compound & symmetry & system & functional & ionization energy [eV] & experiment \\
\hline
ordered Hf0.5Ti0.5O2 & #13 & (010) surface plane, film thickness 11.2 Å & hybrid DFT (HSE06) & 8.7 & - \\
Cd2AsCl & #156 & (11-20) surface plane, film thickness 6.6 Å & DFT-PBEsol & 5.3 & - \\
elemental silicon (Si) & #206 & (001) surface plane, H-passivated thin film, t = 10.0 Å & DFT (LDA) & 4.2 & - \\
zinc silicon nitride (ZnSiN2) & #156 & (11-20) surface plane, film thickness 6.2 Å & HSE06@PBE & 6.4 & - \\
ferroelectric orthorhombic zirconium(IV) oxide & - & (100) surface plane, film thickness 7.8 Å & DFT (LDA) & 7.7 & - \\
chromium silicon tritelluride (CrSiTe3) & #148 & atomically thin sheet, 2-layer stack & r2SCAN+rVV10 & 5.2 & - \\
In2Al2N3P & #8 & (010) surface plane, film thickness 5.3 Å & hybrid DFT (HSE06) & 6.0 & - \\
ullmannite-type PdSbS & P213 & (001) surface, 12.5 Å film & DFT-PBE & 4.8 & - \\
InGa2P3 & #44 & (010) surface plane, film thickness 11.8 Å & HSE06@PBE & 5.7 & - \\
germanium monophosphide (GeP) & #12 & atomically thin sheet, 1 ML & PBE+D3 & 5.9 & - \\
epsilon-InSe & P-6m2 & sheet, 3 layers & hybrid DFT (HSE06) & 5.9 & - \\
3C-aluminium nitride & - & (110) surface plane, film thickness 4.6 Å & hybrid DFT (HSE06) & 5.8 & AlN (P63mc): ionisation energy 9.5 eV (air-exposed epitaxial film, unchanged after sputter and anneal, synchrotron ARUPS) \\